Calculations on cubic K3AsO3 (P2_13, No. 198) with r2SCAN+rVV10 yield a crystal density of 3.03 g/cm³, an E_compound − E_competing phases of -47 meV per atom and an atomization energy per atom of 3.82 eV atom⁻¹. With HSE, we obtain for Os3As2S4 (P21/c) a calculated smallest direct band-gap energy Eg,dir of 0.73 eV and a calculated SOC-corrected band gap of 0.54 eV.